Task: estimate the r2SCAN+rVV10 result for a surface O atom (bonded to Zn, and to Si of the adsorbate; accepting an H bond from O; 0.6 Å above the adsorbate-free surface's top heavy atom) beside reacted SiH4 (split into SiH3 (on O) and H (on Zn)) on hydroxylated wurtzite ZnO(0001), with 5.6 bridging OH per nm² (coverage 0.92 per nm²) (remark: the slab has an unscreened polarization field; other products may be lower).
Answer: bond distance R(O–Zn) 1.93 angstrom, bond length between surface O and adsorbate Si 1.61 angstrom and r(H···A) as hydrogen-bond acceptor from O–H 1.60 angstrom